a (100)-oriented MgZn₄Se₄Te surface (space group Imm2) (8.2-Å-thick slab) was studied in HSE06 hybrid DFT, where its calculated bandgap energy equals 2.57 eV. Within HSE06+D3(BJ), an atomically thin sheet of VSe₂H (space group R3m) (thickness of 5 layers) is found to have a calculated bandgap energy of 1.44 eV. a (110)-oriented antifluorite Rb₂O surface (4.7-Å-thick slab) was studied in HSE06 hybrid DFT, where its calculated bandgap energy equals 1.53 eV. Within HSE06 hybrid DFT, a (010)-oriented FeCoSi surface (space group Pnma) (7.4-Å-thick slab) is found to have a calculated bandgap energy of 0.00 eV.